Computed values

La3Cu2BiO8 (P4mm), Li substituting for Cu (site 1 of 2), 1 in 4 by r2SCAN+rVV10 (remark: doubtful: the average over energy may be far from the value at the Fermi level itself, and can even change the other way) → density of states within about 0.4 eV of the Fermi level 0.203 states/eV per atom
TiVRhGa (F-43m, cubic), (110) surface plane, 6.5 Å thick by PBEsol+DMFT → largest lasting moment of a d shell in the paramagnet 2.736 μB, largest instantaneous moment of a d shell 3.084 μB
Sc2S3 (Fddd, orthorhombic), (010) surface plane, 5.1 Å thick by DFT (LDA) → calculated band gap 1.58 eV [observed: bulk Sc2S3 (Fddd): band gap = 2.8 eV]
HgZnS2 (Pna21, orthorhombic), Cl(S) defect (site 1 of 2), 1 out of 16 by DFT-HSE06 → calculated widest gap near the Fermi level 1.626 eV, calculated gap between filled and empty levels 0.000 eV
ZrSi2 (C2/c, monoclinic), vanadium substituting for Zr, 1 out of 10 by optB88-vdW → density of states within about 0.4 eV of the Fermi level 0.332 states/eV per atom
NpO2F2 (R-3m, rhombohedral), free-standing 2D crystal, layer count 1 by r2SCAN+rVV10 → magnetic moment 0.20 μB/atom
Rb4GaI5 (I4, tetragonal), (110) surface plane, 15.9 Å thick by DFT-PBEsol → electron affinity 1.43 eV
YAlSi (I41md, tetragonal) by WC → density of states within about 0.2 eV of the Fermi level 0.132 states/eV per atom
Co2TiSnO6 (R3, rhombohedral) by DFT-r2SCAN → calculated band gap 1.17 eV
BaNiGe (Pnma, orthorhombic) by SevenNet-0 (machine-learned potential) → formation energy -0.54 eV/atom
AlSb, Cl(Sb) defect, 1 out of 16 by DFT-r2SCAN → substitution energy 1.82 eV
Zr5GaSn3 (P63/mcm, hexagonal), Hf(Zr) defect (8-fold site), 1 out of 20 by DFT-PBEsol → density of states within about 0.4 eV of the Fermi level 0.621 states/eV per atom